compound	symmetry	case	theory	remark	result
ordered ZnS0.875Se0.125	P-4m2	Cd_{Zn} (site 2 of 4), 6.25% Cd-doped	HSE06	-	calculated max. energy gap near E_F 2.916 eV; calculated electronic gap between occupied and empty levels 2.916 eV
CuIn2AsSe2	I-4m2	(100)-oriented surface, thickness t = 8.4 Å	PBEsol	-	surface energy γ 0.46 J m-2
Ba2TiSe4	I4/mmm	-	PBEsol	-	bulk modulus B_0 54 GPa
LaTeO4F	C2/m	-	HSE06	-	calculated band gap 5.14 eV
Mg2Zn2S3Te	Cm	(010)-oriented surface, thickness t = 10.0 Å	HSE06	-	calculated band gap 3.35 eV
Mg2RhNiSb2	C2/c	Si_{Sb}, substituted fraction x = 1/8	r2SCAN	-	lattice parameter a 8.466 Å; b 12.42 Å; lattice constant c 5.946 Å; mean dopant-site bond length (CN = 10) 2.726 Å; volume change per atom -1.858 %
NbRuNiAl	I-4m2	neutral Ru-on-Nb antisite, 32-atom cell	HSE06	-	average DOS within approximately ±0.4 eV of the Fermi level 0.296 states/eV per atom
Be2Hf	P6/mmm	(11-20) surface, 3.8 Å film	HSE06	doubtful: it includes the strain energy of another functional's geometry	surface energy γ 2.57 J m-2